Formula  Symmetry  Method  Onset of opposite-spin states below the top of the valence band [eV]  Fully spin-polarised energy range at the bottom of the conduction band [eV]
TbCuB5O10  Ibam  r2SCAN+U  0.20  2.91
CuPdP2O7  C2/c  r2SCAN+U  0.02  0.56
FeCrO₃ (iron chromium oxide)  R3̄, no. 148  r2SCAN+U  0.82  2.01
CoV₃(PO₄)₆  P1, no. 1  r2SCAN+U  0.05  0.01
InCrVF6  P312  r2SCAN+U  1.99  0.96
zinc ferrite  R3m, no. 160  r2SCAN+U  0.14  0.41
C₁₄H₁₂CuN₂O₈S₂  P1̄, no. 2  r2SCAN+rVV10  0.11  1.40
K₂MgCrF₆ (potassium magnesium chromium fluoride)  I4/mmm, no. 139  r2SCAN+U  4.69  0.90